* rhombohedral perovskite lanthanum aluminate, Ta-on-La substitution: DD-RSH-CAM distance from the Ta atom to its nearest neighbour, O (charge +2) 1.99 Å, displacement of the Ta atom from the lattice site (charge +2) 0.61 Å, distance from the Ta atom to its nearest neighbour, O (charge +1) 2.04 Å, displacement of the Ta atom from the lattice site (charge +1) 0.85 Å, distance from the Ta atom to its nearest neighbour, O (charge 0) 2.09 Å, displacement of the Ta atom from the lattice site (charge 0) 0.80 Å
* CoCp2 adsorbed on bare Ir(111), coverage 0.98 per nm², intact: vdW-DF2 (remark: the same calculation in r2SCAN+rVV10 missed its lab check; partly dissociated, with a bond stretched by over 18%) adsorption energy (negative if bound) -1.08 eV
* α-cristobalite SiO2(101) surface with 4.9 single silanol groups per nm², band of the O-H stretch of hydrogen-bonded OH bonded to Si (the higher in wavenumber of 2 such; one mode per cell) at the reacting site after the step Mg-O-H* + Hf(NMe2)4 → Mg-O-Hf(NMe2)3* + HNMe2 (earlier: MgCp2 binds at O-H and loses Cp as CpH, then H2O replaces the grafted group's Cp with OH, releasing CpH), 1.6 nm² cell: r2SCAN+rVV10 (remark: not checked against measurements; the product may have lower forms) infrared intensity (per cell, field normal to the surface) 19 km/mol
* monoclinic HfO2, space group P21/c, with Ce substituted on 6.25% of the cation sublattice, clamped to the polar phase's (001) plane at +1% biaxial strain, in its own lowest orientation, one quasi-random Hf30Ce2O64 cell: HSE06 on r2SCAN+rVV10 geometries (remark: not checked against measurements) highest filled level relative to the polar Pca21 film's (aligned at the anions) -0.04 eV, lowest empty level relative to the polar Pca21 film's (aligned at the anions) 0.11 eV
* orthorhombic (Pca2_1) HfO2(001) ferroelectric capacitor with W(110) electrodes at zero bias, 8 cation planes thick, bcc W strained to fit the film, abrupt single-domain model, polarization counted from cubic fluorite, with 1 O added for each outermost cation at its top interface, polarized toward the top interface: LDA on r2SCAN+rVV10 geometries (remark: not checked against measurements; includes any change in the interface's reconstruction) energy change from the stoichiometric interface (relative to O2 at 0 K, uncorrected) -4.36 eV per O added
* orthorhombic (Pca2_1) ZrO2(001) ferroelectric capacitor with Mo(110) electrodes at zero bias, 8 cation planes thick, bcc Mo strained to fit the film, abrupt single-domain model, polarization counted from cubic fluorite, with 1/2 O removed for each outermost cation at its top interface, polarized toward the top interface, at the interface that the polarization points away from: r2SCAN+rVV10 (remark: not checked against measurements) areal density of contacts from the film's O to the electrode's Mo 18.8 per nm², shortest length of contacts from the film's O to the electrode's Mo 2.07 Å, mean length of contacts from the film's O to the electrode's Mo 2.18 Å, areal density of contacts from the film's Zr to the electrode's Mo 27.5 per nm², shortest length of contacts from the film's Zr to the electrode's Mo 2.93 Å, mean length of contacts from the film's Zr to the electrode's Mo 3.43 Å
* amorphous phase of In-Ga-Zn-O with 2:1:2 cation stoichiometry, metal atom (of those within 4 Å) whose 1s level changes most at an O vacancy (charge +2): r²SCAN (remark: such values missed their lab check, which had only other elements; a learned potential made the glass; some sites include a lasting rearrangement of the glass) size of the quadrupole coupling C_Q of ¹¹⁵In (mean over 15 sites where that is In) 318 MHz, size of the quadrupole coupling C_Q of ¹¹⁵In (lowest of 15 sites where that is In) 135 MHz, size of the quadrupole coupling C_Q of ¹¹⁵In (highest of 15 sites where that is In) 635 MHz, scatter (1σ) of the size of the quadrupole coupling C_Q of ¹¹⁵In (over 15 sites where that is In) 118 MHz, size of the quadrupole coupling C_Q of ¹¹⁵In (mean over the 6 sites where it's bonded to 4 O) 385 MHz, size of the quadrupole coupling C_Q of ¹¹⁵In (mean over the 6 sites where it's bonded to 5 O) 294 MHz
* AlCl2 adsorbed on the Al/Ru-terminated RuAl(110) surface: rev-vdW-DF2 net Bader charge on the adsorbate 0.41 e, work function change on adsorption (one adsorbate per 1.01 nm²) 0.54 eV, highest harmonic wavenumber of the adsorbate 510 cm-1
* reaction Hf(CH3O)(MeCp)2N* → Hf(CH3O)(MeCp)2* + N* on Hf/N-terminated HfN(100): rev-vdW-DF2 (remark: this method missed its lab check) activation barrier from the adsorbed reactant 2.78 eV
* PtAl2 (platinum dialuminide) (space group Fm-3m), Au diffusion by exchange with a vacancy, on Al's site, paired with a vacancy of Al, rich limits set by the pure elements or spontaneous vacancies, ignoring other compounds: optB86b-vdW on r2SCAN geometries (remark: the same calculation in r2SCAN missed its lab check; an upper bound; diffusion in real samples may be far faster) activation energy of diffusion with equilibrium vacancies (Pt-rich) 1.82 eV, activation energy of diffusion with equilibrium vacancies (Al-rich) 3.15 eV
* Si(100)-(2×1):H,OH with one of each on every dimer and all OH along the same edge of the row, C atom (in a molecule with no bond to the surface; bonded to H, C and N; C-C 1.37 Å, C-N 1.38 Å) of intact adsorbed imidazole, coverage 0.85 per nm²: r2SCAN ΔSCF on r2SCAN+rVV10 geometries (remark: not checked against measurements; the surface is metastable, as it has a lower form) core-level C 1s binding-energy shift (relative to C bonded to H, C and N in gaseous imidazole, 1.37 and 1.37 Å from its heavy neighbours) -0.16 eV, initial-state part of the C 1s shift (relative to C bonded to H, C and N in gaseous imidazole, 1.37 and 1.37 Å from its heavy neighbours) 1.14 eV, final-state (screening) part of the C 1s shift (relative to C bonded to H, C and N in gaseous imidazole, 1.37 and 1.37 Å from its heavy neighbours) -1.30 eV
* fluorinated bixbyite Y2O3(111) surface (3.1 bridging F/nm²), C atom (in C2H3O2; bonded to 2 O and C) of reacted acetic acid (split into C2H3O2 (on Y) and H (on O)), coverage 0.52 per nm²: r2SCAN ΔSCF on r2SCAN+rVV10 geometries (remark: not checked against measurements; other products may be lower) initial-state part of the C 1s shift (relative to C bonded to 2 O and C in gaseous AcOH) 0.05 eV
* a-SiO2/a-InGaZnO4 stack (model 2), O atom (bonded to 1 N at 1.50 Å and 2 Si at 1.71 to 1.77 Å; bonded to the added N; 1.4 Å into the amorphous SiO2 from the interface) at an O vacancy with added N (charge +1; 1.6 Å into the amorphous SiO2 from the interface) in a stack: r2SCAN ΔSCF on HSE06 geometries (remark: atoms' shifts narrowly missed their lab check; one small model of the interface) core-level O 1s binding-energy shift (relative to the same atom without the defect) 2.74 eV
* tetragonal zirconia, Hf-on-Zr substitution: r²SCAN (remark: this charge state isn't settled) Bader charge of the Hf atom (defect charge +2) 2.74 e
* Nb(110) whose terrace holds 0.8 Br atoms per nm², etch step *NbBr2 + *Br → NbBr3(g) (the Nb is an adatom, and takes Br from the terrace), 1.23 nm² cell: rev-vdW-DF2//r2SCAN+rVV10 (remark: not checked against measurements; the open-shell product is less sure) reaction energy (to the separated products) 6.12 eV, desorption energy of the gaseous product 5.74 eV
* hexagonal La2O3 (space group P-3m1), Hf on La's site next to Y on La's site, charge 0, spin 1/2, about C1 symmetry, nucleus: La with 7 O at 2.37 to 3.11 Å, 3.62 Å from the atom with the most spin: DD-PBE0 on HSE06 geometries (remark: the isotropic part lacks core polarization) isotropic ¹³⁹La hyperfine coupling a 51.2 MHz, axial ¹³⁹La hyperfine coupling b (A∥ = a + 2b) 7.93 MHz